Simulation summary

| Compound | Symmetry | Case | Theory | Computed smallest direct gap [eV] | expt. |
|---|---|---|---|---|---|
| Li7O2Cl3 | I4/mmm | at 1.5 GPa | PBEsol | 5.193 | - |
| MgCdZn3S5 | R3m | +2% uniaxial strain along [1-100], other dimensions held | r2SCANh | 2.830 | - |
| rhombohedral WS2 | - | +1% axial strain along [11-20] at fixed cross-section | rev-vdW-DF2 | 1.815 | unstrained WS2 (3R, R3m): smallest direct gap 2.06 eV (77 K, A exciton transition energy, exciton binding not added) |
| trigonal PtSnZr2S8 | #156 | - | r2SCAN0 | 2.865 | - |
| rhombohedral MoBr6 | #148 | P = 4 GPa | HSE06 | 0.431 | - |
| trigonal Zn5MgO6 | #156 | - | HSE06 | 2.748 | - |
| monoclinic ZnSrP | #12 | - | r2SCAN+SOC | 1.059 | - |
| CsIF2 | P63/mmc | - | r2SCAN+D3(BJ) | 2.999 | - |
| tetragonal SnSi5 | #119 | - | HSE06 | 0.953 | - |
| BaPbF6 | R-3 | +6.75% shear strain between [1-100] and [0001] | HSE12s | 5.977 | - |
| rhombohedral B5Bi2As2Sb | #160 | - | r²SCAN | 0.532 | - |
| trigonal Al6As5Sb | #156 | - | M06-2X | 3.526 | - |